titanium nitride (R3m) by PBEsol+DMFT -> largest persistent d-electron local moment in the paramagnet 0.041 μ_B, instantaneous d-shell moment (maximum over sites) 1.444 μ_B, effective mass enhancement 1.152
CoPd5 (P-62m) by PBEsol+DMFT -> largest persistent d-electron local moment in the paramagnet 1.949 μ_B, instantaneous d-shell moment (maximum over sites) 2.073 μ_B, effective mass enhancement 2.453
cubic perovskite BaMoO3 (Pm-3m), -3% strain along the [111] axis, no transverse cell relaxation by PBEsol+DMFT -> largest persistent d-electron local moment in the paramagnet 0.521 μ_B, instantaneous d-shell moment (maximum over sites) 1.778 μ_B, effective mass enhancement 1.540
FePt2Ni (P4/mmm), -0.5% isotropic strain within the (001) plane by PBEsol+DMFT -> largest persistent d-electron local moment in the paramagnet 2.807 μ_B, instantaneous d-shell moment (maximum over sites) 2.972 μ_B
PdPb2 (I4/mcm) by PBEsol+DMFT -> largest persistent d-electron local moment in the paramagnet 0.016 μ_B, instantaneous d-shell moment (maximum over sites) 0.667 μ_B, effective mass enhancement 1.008
distrontium cuprate (Immm), +1% uniaxial deformation along [001] by PBEsol+DMFT (remark: doubtful: the run may have ended in a false, metastable or unconverged electronic or spin state) -> largest persistent d-electron local moment in the paramagnet 0.151 μ_B, effective mass enhancement 1.666
NbSiC2 (P6_3mc) by PBEsol+DMFT -> largest persistent d-electron local moment in the paramagnet 0.095 μ_B, instantaneous d-shell moment (maximum over sites) 1.633 μ_B, effective mass enhancement 1.069
Heusler MgNi2In (Fm-3m) by PBEsol+DMFT -> largest persistent d-electron local moment in the paramagnet 0.081 μ_B, instantaneous d-shell moment (maximum over sites) 0.911 μ_B, effective mass enhancement 1.319
PdMn7 (Fm-3m) by PBEsol+DMFT -> largest persistent d-electron local moment in the paramagnet 0.973 μ_B, instantaneous d-shell moment (maximum over sites) 2.285 μ_B, effective mass enhancement 2.299
CoNi3F4Br4 (Cm) by PBEsol+DMFT (remark: not the ground state) -> largest persistent d-electron local moment in the paramagnet 2.913 μ_B, instantaneous d-shell moment (maximum over sites) 2.928 μ_B
Ni3In2Se2 (R-3m), -2.25% isotropic strain within the (11-20) plane by PBEsol+DMFT -> largest persistent d-electron local moment in the paramagnet 0.070 μ_B, instantaneous d-shell moment (maximum over sites) 0.980 μ_B, effective mass enhancement 1.279
V2Pt3Zn (P4/mmm), +1.5% strain along the [001] axis, no transverse cell relaxation by PBEsol+DMFT -> largest persistent d-electron local moment in the paramagnet 0.419 μ_B, instantaneous d-shell moment (maximum over sites) 1.961 μ_B, effective mass enhancement 1.379
L11 PdPt by PBEsol+DMFT -> largest persistent d-electron local moment in the paramagnet 0.096 μ_B, instantaneous d-shell moment (maximum over sites) 0.742 μ_B, effective mass enhancement 1.085
L10 IrMn (P4/mmm), +5.4% shear, axes [110] and [001] by PBEsol+DMFT -> largest persistent d-electron local moment in the paramagnet 3.061 μ_B, instantaneous d-shell moment (maximum over sites) 3.355 μ_B
TaRhAuMn (I-4m2) by PBEsol+DMFT -> largest persistent d-electron local moment in the paramagnet 2.898 μ_B, instantaneous d-shell moment (maximum over sites) 3.212 μ_B
WMoSi2C4 (P3m1) by PBEsol+DMFT -> largest persistent d-electron local moment in the paramagnet 0.162 μ_B, instantaneous d-shell moment (maximum over sites) 1.728 μ_B, effective mass enhancement 1.081
WMo2Se2Te4 (P-6m2), -4.5% isotropic strain within the (0001) plane by PBEsol+DMFT -> largest persistent d-electron local moment in the paramagnet 0.007 μ_B, instantaneous d-shell moment (maximum over sites) 1.760 μ_B
Mg3Ni2Cu (Cmmm) by PBEsol+DMFT -> largest persistent d-electron local moment in the paramagnet 0.081 μ_B, instantaneous d-shell moment (maximum over sites) 0.859 μ_B, effective mass enhancement 1.215
Hf2TaNbN4 (P3m1) by PBEsol+DMFT -> largest persistent d-electron local moment in the paramagnet 0.072 μ_B, instantaneous d-shell moment (maximum over sites) 1.576 μ_B, effective mass enhancement 1.016
ε-tricobalt nitride, +1.5% uniaxial deformation along [0001] by PBEsol+DMFT -> largest persistent d-electron local moment in the paramagnet 0.583 μ_B, instantaneous d-shell moment (maximum over sites) 1.579 μ_B, effective mass enhancement 2.199
full-Heusler MnCo2Al, -1.2% isotropic strain within the (111) plane by PBEsol+DMFT -> largest persistent d-electron local moment in the paramagnet 3.197 μ_B, instantaneous d-shell moment (maximum over sites) 3.427 μ_B
WRh3 (P6_3/mmc) by PBEsol+DMFT -> largest persistent d-electron local moment in the paramagnet 0.071 μ_B, instantaneous d-shell moment (maximum over sites) 1.277 μ_B, effective mass enhancement 1.146
VCrSe4 (P2/m) by PBEsol+DMFT -> largest persistent d-electron local moment in the paramagnet 2.851 μ_B, instantaneous d-shell moment (maximum over sites) 3.168 μ_B
Hf2ZrTa3Mn6 (Cmmm) by PBEsol+DMFT -> largest persistent d-electron local moment in the paramagnet 0.312 μ_B, instantaneous d-shell moment (maximum over sites) 1.859 μ_B, effective mass enhancement 1.359
LiAg3TiS4 (P-43m) by PBEsol+DMFT -> largest persistent d-electron local moment in the paramagnet 0.000 μ_B, instantaneous d-shell moment (maximum over sites) 1.511 μ_B
GdCuMnGe2 (I-4m2) by PBEsol+DMFT -> largest persistent d-electron local moment in the paramagnet 2.944 μ_B, instantaneous d-shell moment (maximum over sites) 3.221 μ_B
KRbCrH5 (Pmmm) by PBEsol+DMFT (remark: not the ground state) -> largest persistent d-electron local moment in the paramagnet 3.339 μ_B, instantaneous d-shell moment (maximum over sites) 3.513 μ_B
ZrNiCu4 (F-43m), on the lattice of ZrAuCu4 by PBEsol+DMFT -> largest persistent d-electron local moment in the paramagnet 0.077 μ_B, instantaneous d-shell moment (maximum over sites) 1.004 μ_B, effective mass enhancement 1.134
MnAlSi (I4mm) by PBEsol+DMFT -> largest persistent d-electron local moment in the paramagnet 0.028 μ_B, instantaneous d-shell moment (maximum over sites) 1.745 μ_B
Zr6NiGa2 (P-62m) by PBEsol+DMFT -> largest persistent d-electron local moment in the paramagnet 0.029 μ_B, instantaneous d-shell moment (maximum over sites) 1.067 μ_B, effective mass enhancement 1.012
NiAs-type titanium monosulfide by PBEsol+DMFT -> largest persistent d-electron local moment in the paramagnet 0.203 μ_B, instantaneous d-shell moment (maximum over sites) 1.621 μ_B, effective mass enhancement 1.284
MoCrN (P4/nmm), keeping the NbCrN lattice by PBEsol+DMFT -> largest persistent d-electron local moment in the paramagnet 0.231 μ_B, instantaneous d-shell moment (maximum over sites) 1.969 μ_B, effective mass enhancement 1.270